Computed values

When La2Cu3AgGe4 (space group P-4m2) is calculated with r²SCAN, the mean ε2 over 800–2500 nm (interband only, no Drude term) is 33.

When HfZrIn2 (space group Cmmm) is calculated with r²SCAN, the mean ε2 over 800–2500 nm (interband only, no Drude term) is 17.